First-principles data

In6Cu6Nd [Immm] / r2SCAN meta-GGA (remark: 4f moments left out) / net magnetic moment: 0.0 μB per atom
Sr2AgO3 [Immm] / r2SCAN meta-GGA / net magnetic moment: 0.0 μB per atom
Rb3YB2O6 [Pnnm] / r2SCAN meta-GGA / net magnetic moment: 0.0 μB per atom
Ga2Ni4Li3 [P-3m1] / r2SCAN meta-GGA / net magnetic moment: 0.0 μB per atom
LuNi [Pnma] / r2SCAN meta-GGA / net magnetic moment: 0.0 μB per atom
ordered Zr0.5Ti0.5C [R-3m] / DFT (PBEsol) / net magnetic moment: 0.0 μB per atom
GaZn3Ti4 [Pmmm] / r2SCAN meta-GGA / net magnetic moment: 0.0 μB per atom
Ag32Sn7MoSe32 [Cm] / r²SCAN+rVV10 (remark: the magnetic order is undecided) / net magnetic moment: 0.0 μB per atom
NiLiSbO4 [Imma] / r²SCAN+U / net magnetic moment: 0.0 μB per atom
Mg3Ba2Si4 [C2/m] / r2SCAN meta-GGA / net magnetic moment: 0.0 μB per atom
cadmium carbodiimide [R-3m] / DFT (PBEsol) / net magnetic moment: 0.0 μB per atom
ZnWO4 [P2/c] / HSEsol / net magnetic moment: 0.0 μB per atom
Mn4FeGa [C2/m] / r²SCAN+rVV10 / net magnetic moment: 0.0 μB per atom
CrFeTeO6 [P42nm] / r2SCAN meta-GGA / net magnetic moment: 0.2 μB per atom
TiGeO4 [F-43m] / r2SCAN meta-GGA / net magnetic moment: 0.0 μB per atom
defect chalcopyrite cadmium gallium telluride [I-4] / r²SCAN+rVV10 / net magnetic moment: 0.0 μB per atom